At the DFT (PBEsol) level, TaMnFe4 (P63mc) shows a lattice constant a of 4.657 Å and a lattice constant c of 7.568 Å.
At the r2SCAN meta-GGA level, the (100) facet of Os₂LuSi₂ (I4/mmm) (8.2 Å slab) shows a density of states within about 0.2 eV of the Fermi level of 0.799 states/eV per atom.
At the DFT-LDA level, the (010) surface of Cd2SnO4 (Pbam) (10.0 Å film) shows an electron affinity of 5.58 eV.
According to r²SCAN+rVV10, PtSn₃Se₈ (P3̄m1) has a lattice constant a of 3.797 Å and a lattice constant c of 24.04 Å.
At the DFT (PBE) level, the (010) facet of gamma-AlH₃ (11.0 Å slab) shows an ionization energy of 6.27 eV.
According to vdW-DF-cx, the (010) facet of In₃Ag₂Au₃Pd₄ (Imm2) (12.6 Å slab) (remark: doubtful: it includes the strain energy of another functional's geometry) has a surface energy of 1.46 J/m2.
According to PET-OMAD-S (machine-learned potential), the (010) facet of CuAgS (Pnma) (7.9 Å slab) has a surface energy of 0.33 J/m2.
At the GLLB-SC level, ZnMgHg₂Cd₂Te₆ (C2) shows a hole mass (harmonic mean over directions) of 0.173 m_e.
According to DFT (PBEsol), a (100)-oriented slab of MoTaGe₂Si₂ (ca. 8 Å thick, in the ordered crystal's own setting, outermost Ge sites occupied by Pd) has a density of states within about 0.2 eV of the Fermi level of 0.711 states/eV per atom.
At the HSE06+D3(BJ) level, the point defect Se_Br in ordered KBr₀.₇₅Cl₀.₂₅ (Pm3̄m) (site fraction 1/12) shows a calculated widest gap near the Fermi level of 2.896 eV, a calculated gap between filled and empty levels of 1.636 eV, a net spin moment of the cell of 1 μB and a largest spin moment on one atom of 0.513 μB.
At the r2SCAN meta-GGA level, the neutral point defect V_P (site 2 of 2) in ordered InP₀.₅As₀.₂₅Sb₀.₂₅ (R3m) (32-atom simulation cell, with respect to the elemental phases) (remark: doubtful: it includes the strain energy of another functional's geometry) shows a defect formation energy of 2.67 eV.
At the HSE06 hybrid DFT level, the point defect C_N (next to 2 Ga and 2 Sc) in Al₂Ga₃ScN₆ (Cm) (5.56% C-doped) shows a calculated gap between filled and empty levels of 2.097 eV, a net spin moment of the cell of 1 μB and a largest spin moment on one atom of 0.386 μB.